Task: estimate the DFT-r2SCAN result for a Ge dangling bond (backed by two Si and one Ge) with N in place of the Ge near the interface of SiO2 on relaxed Si0.5Ge0.5(001) (0.9 Å from interface 1 on the Si0.5Ge0.5 side) (remark: one site in one model; one charge is only metastable; the same calculation in HSE06 missed its lab check).
Answer: transition level above valence band of Si0.5Ge0.5 (0/-1) 0.76 eV, transition level above valence band of Si0.5Ge0.5 (0/-2) 0.76 eV and transition level above valence band of Si0.5Ge0.5 (-1/-2) 0.75 eV